| compound | symmetry | theory | density [g/cm³] | lab value |
|---|---|---|---|---|
| orthorhombic BIr2 | Fdd2 | r2SCAN | 17.9 | - |
| rhombohedral C (carbon) | R-3m | r²SCAN+rVV10 | 2.22 | C (phase not stated): density = 2.25 g/cm³ |
| Ti2CrNi9 | P4/mmm | r2SCAN | 8.30 | - |
| orthorhombic Cu2O3Sn | Imm2 | r2SCAN | 6.27 | - |
| monoclinic ORh2Sc6 | P21/c | r2SCAN | 4.95 | - |
| CaHfO3 | R-3c | r2SCAN | 6.85 | - |
| hexagonal Al3La6Ni4RuSn | P-6m2 | r2SCAN | 6.67 | - |
| Ba2Pd4ZnSb3 | P-4m2 | r2SCAN | 7.95 | - |